Q: What does PBE give for hexagonal TaNbN2 [P-6m2, #187] (-1% [0001] uniaxial strain)?
A: The volume is 11 Å³ per atom.

Task: estimate the r2SCAN result for monoclinic Hf2TaC3 [C2/m, #12] (ordered C2/m structure with 50% unlike-atom pairs).
Answer: volume 12 Å³ per atom

Task: estimate the SevenNet-0 (machine-learned potential) result for tetragonal RhCoAl2 [P4/mmm, #123].
Answer: bulk modulus 188 GPa

Task: estimate the PBEsol result for MgSc2V2Cd [Cmmm].
Answer: lattice constant a 3.790 Å, lattice constant b 14.00 Å, lattice constant c 4.213 Å, density 4.881 g/cm³, mean distance to the nearest neighbour 2.742 Å and shortest distance from V to its first shell of neighbours 2.545 Å